Crystal & Space group & System & Method & Remark & ⁹¹Zr nuclear quadrupole coupling constant (NQCC) [MHz] & Quadrupolar asymmetry parameter η$_{Q}$ & Atomic spin population (Voronoi partitioning) [electrons] & Spin-up minus spin-down s occupation in the atom's PAW sphere [electrons] & Site-projected net spin of p character (PAW sphere) [electrons] & Integrated d spin density inside the atomic PAW sphere [electrons] \\
\hline
monoclinic ZrO2 & P21/c & La on Zr's site next to interstitial H, charge +1, spin 1/2, about C1 symmetry, nucleus: Zr with 7 O at 2.03 to 2.45 Å, 2.06 Å from the atom with the most spin & HSE & a lower, rearranged state exists & 29.5 & 0.48 & -0.015 & -0.003 & -0.001 & -0.011 \\